Computed values

## Pb5Te4Se in I4/mmm
r2SCAN+rVV10 results
formation energy per atom: -0.51 eV atom⁻¹

## Nb5Se2 in I4/mmm
rev-vdW-DF2 results
magnetization M: 0.00 Bohr magnetons per atom

## C3O2S2F4 in P2_1/c
DD-RSH-CAM results
calculated DD-RSH-CAM Eg(min. direct) − Eg(fundamental): 0.00 eV

## MgIn2GeN4 in Pc
QSGW with the vertex results
Eg (QSGW with vertex corrections): 2.76 eV
vertex-corrected QSGW direct band gap: 2.76 eV

## YbMg2Bi2 in P-3m1
r2SCAN+rVV10 results
mass density: 7.27 g/cm³
energy above the convex hull of competing phases: -82 meV atom⁻¹
cohesive energy per atom: 2.84 eV atom⁻¹

## RaSr3Zr4O12 in I4mm
HSE06 hybrid DFT results
calculated E_gap: 4.81 eV

## ZnGeTeO6 in P312
r2SCANh results
calculated E_gap: 3.82 eV

## melilite-type Ca2ZnSi2O7
HSE06 hybrid DFT results
calculated E_gap: 5.96 eV

## Er2Al in Pnma
r2SCAN meta-GGA results
B0: 61 GPa

## MgZr3N4 in I4/mmm
r2SCAN meta-GGA results
B0: 240 GPa

## (010) Ba3Zn2Al surface in C2/c
r2SCAN meta-GGA results
surface energy σ: 0.37 J m⁻²

## (331) MgZn3Te4 surface in P-43m
r2SCAN+rVV10 results
surface energy σ: 0.54 J m⁻²

## K2Mg2Si2O7 in P-31m
G0W0 from r2SCAN results
calculated lowest direct G₀W₀ quasiparticle gap including SOC: 8.65 eV
calculated G0W0+SOC direct–fundamental gap difference: 0.00 eV

## Sn16O31 in Fmm2, without spin polarization
r2SCAN meta-GGA results
calculated E_gap: 1.65 eV

## Ac2SnTe in P4/mmm
r2SCAN meta-GGA results
magnetization M: 0.00 Bohr magnetons per atom

## CaCuAs in P63/mmc
r2SCAN meta-GGA results
average volume per atom: 19.8 A^3/atom

## monoclinic ZrO2 in P21/c, interstitial Co
the study of a defect in HSE06 (with r2SCAN's lattice and size correction) results
depth of the defect donor level from the conduction band edge (HSE06 hybrid functional): 0.84 eV
HSE06 defect acceptor level above the VBM: 4.94 eV
deepest defect transition level measured from the nearer of the VBM and CBM (HSE06): 2.19 eV

## InN in F-43m, (110) surface
the study of adsorption in HSE06 (starting from r2SCAN's structures) results
remark: at this coverage
hydrogen adsorption energy calculated with the HSE06 hybrid functional: -1.06 eV

## Sr7CrSn8F48 in I4/mmm
r2SCAN0 results
remark: the magnetic order is undecided
magnetization M: 0.06 Bohr magnetons per atom

## half-Heusler ThNiSn
r2SCAN meta-GGA results
electronic contribution to the dielectric constant from r2SCAN: 25.58

## Ba3AlO5 in I4/mcm
r2SCAN meta-GGA results
maximum atomic magnetic moment μ_max: 0.43 Bohr magnetons
net magnetization: 0.08 T
absolute DOS spin polarization at EF: 100 %
magnetic energy difference ΔE = E_other − EFM (lowest-energy other order): 46 meV per magnetic atom

## Heusler Co2TiAl
r2SCAN meta-GGA results
crystal elongation from the Wulff construction: 1
equilibrium morphology flatness: 1
average surface energy of the equilibrium crystal shape: 2.621 J m⁻²
formation energy at a particle size of 5 nm: -0.348 eV atom⁻¹
sphericity of the Wulff shape: 0.94

## Tm2Hg in Pnma
r2SCAN meta-GGA results
average volume per atom: 25.9 A^3/atom

## Nb4AlC3 in P6_3/mmc, Br as a dilute alloying solute
r2SCAN meta-GGA results
heat of solution of bromine on the carbon sublattice: 4.05 eV
heat of solution of bromine on the carbon sublattice at the solubility limit: 5.56 eV
volume change per Br atom substituting for C: 16.3 Å^3